Benchmark for Nb3Be2 (P4/mbm)

### Superconducting temperature
| source | value | notes |
|---|---|---|
| isotropic Eliashberg theory in PBEsol | 5.7 K | calculated |
| anisotropic Eliashberg theory in PBEsol | 5.9 K | calculated |
| experiment | 2.3 K | tetragonal |

### Lattice constant c
| source | value | notes |
|---|---|---|
| r2SCAN | 3.363 Å | calculated |
| experiment | 3.36 Å | - |
| experiment | 3.35 Å | D5a |

### Band gap
| source | value | notes |
|---|---|---|
| PBE | 0.00 eV | calculated |
| r2SCAN | 0.00 eV | calculated |
| experiment | 0 eV | tetragonal, a metal, no gap |

### Lattice constant a
| source | value | notes |
|---|---|---|
| r2SCAN | 6.507 Å | calculated |
| experiment | 6.49 Å | D5a |
| experiment | 6.5 Å | - |